compound, space group, system, method, computed energy gap [eV]
ordered Hg0.8Zn0.2Te, "I-4m2, no. 119", +1.5% equibiaxial strain in (110), AM05, 0.0